DFT results

compound & symmetry & case & functional & remark & direction-averaged hole mass from HSE06 [m_e] \\
\hline
tetragonal Ca2Cu3O4Cl2 & I4/mmm, #139 & carriers: holes & HSE06 with spin-orbit coupling where it matters, averaged at 300 K & without spin-orbit coupling & 1.08 \\